With r2SCAN meta-GGA, we obtain for Zn24Ga24AsO24N23 (space group Cm) a formation energy of -1.1 eV/atom. Calculations on AlCrO3 (space group #11) with r2SCAN meta-GGA yield a formation energy of -2.8 eV/atom. Calculations on monoclinic GeP (space group C2/m) with r2SCAN+D4 yield a bulk modulus of 33 GPa. With r2SCAN+rVV10, we obtain for Bi4MgTe7 (space group P-3m1) a magnetic moment of 0.0 μB/atom. With the study of adsorption in HSE06 (starting from r2SCAN's structures), we obtain for the (001) surface of YTiNi (space group P4/nmm) an adsorption energy of H by HSE06 of -0.912 eV. Calculations on BaAgInSn2 (space group I4mm) with r2SCAN meta-GGA yield a magnetic moment of 0.0 μB/atom. Calculations on BaMgNi (space group #11) with r2SCAN+rVV10 yield a computed band gap of 0.0 eV. Calculations on Rh8Zn5B4 (space group #65) with r2SCAN meta-GGA yield a magnetic moment of 0.0 μB/atom. With the study of adsorption in HSE06 (starting from r2SCAN's structures), we obtain for the (110) face of chalcopyrite LiInTe2 an adsorption energy of O by HSE06 of 1.49 eV. Calculations on ordered Cd0.125Zn1.875SiO4 (space group #1) with r2SCANh yield a computed band gap of 4.2 eV. Calculations on the (023) face of Zr3AuS (space group #63) with r2SCAN+rVV10 yield a surface energy of 1.7 J/m2. With r2SCAN meta-GGA, we obtain for a neutral Nb vacancy in SrNb2O4 (space group Pbcm) (Nb-rich) a formation energy of 3.7 eV. Calculations on KCu2TaSe4 (space group #40) with HSE06 hybrid DFT yield a computed least direct gap of 2.51 eV and a computed band gap with spin-orbit coupling of 2.48 eV. Calculations on LiMgPdSn-type VFeCoSi with r2SCAN meta-GGA yield a density of 7.28 g/cm³, an energy above competing phases of 31 meV/atom, a cohesive energy of 5.09 eV/atom and a states at Fermi level of 0.28 per eV per atom. With DFT-LDA, we obtain for BaAg2 (space group Imma) a shear modulus of 20 GPa and a Young's modulus of 53 GPa. Calculations on Ba12Sr4Ti15SnO48 (space group #160) (start: r²SCAN) with GW (G0W0 from r2SCAN) yield a computed band gap of 4.2 eV. With r2SCAN+rVV10, we obtain for the (101) face of chalcopyrite CdGeAs2 a surface energy of 0.8 J/m2. With r2SCAN+U, at the ground state's structure, we obtain for Ba2ZnSi2O7 (space group #15) an estimated depth of Ce³⁺'s 5d level below the conduction band of 0.84 eV. Calculations on the (010) surface of Sr2Zn2As3 (space group C2/m) (against: InP) with r2SCAN+rVV10 yield a semilocal ionisation energy of 3.43 eV and a semilocal electron affinity of 3.08 eV. With r2SCAN meta-GGA, we obtain for the (210) surface of YPt2Zn9 (space group I41/amd) a work function of 4.2 eV. With r2SCAN meta-GGA, we obtain for Ca3AlTi2Si3O14F (space group P-1) a bulk modulus of 137 GPa. With r2SCAN meta-GGA, we obtain for the (001) surface of LiBaSb (space group P4/nmm) a surface energy of 0.3 J/m2. With r2SCAN+U, we obtain for Ga4V2O9 (space group #12) a density of 5.40 g/cm³ and an energy above competing phases of 5 meV/atom. With r2SCAN meta-GGA, we obtain for Si in an interstitial position (Si_i) in Sr2Fe2OSe2F2 (space group #139) a volume that one added Si atom takes up of 38.3 Å³ and a change of the cell's net moment with one Si atom added of 0.00 μB. With r2SCAN+rVV10, we obtain for famatinite-type Cu3AsSe4 a volume of 21 Å³/atom. Calculations on the (011) face of Sc2Zn3Ge (space group #26) with RPBE (remark: on the first side of (011), next to Ge, Sc and Zn) yield an energy of N2's fragments side by side in RPBE of -2.00 eV. Calculations on the (001) face of La6Fe9Al4As (space group #140) with r2SCAN meta-GGA (remark: on the La side of (001), next to Al and La) yield an energy of N2's fragments side by side in r2SCAN of -5.03 eV. Calculations on B2 ScRh (space group #221) with r2SCAN meta-GGA yield a magnetic moment of 0.0 μB/atom. Calculations on NdTm3S6 (space group #11) with r2SCAN meta-GGA yield a formation energy of -2.4 eV/atom. Calculations on Cu8In4Al4OS15 (space group #1) (no spin) with HSEsol yield a computed band gap of 2.0 eV. With r2SCAN meta-GGA, we obtain for the (100) surface of Sr2PO3N (space group Pnma) (remark: perhaps lowered by a distortion) a surface energy of 1.0 J/m2. With HSE06 hybrid DFT, we obtain for ZrTaN3 (space group Pnma) a computed least direct gap of 0.47 eV.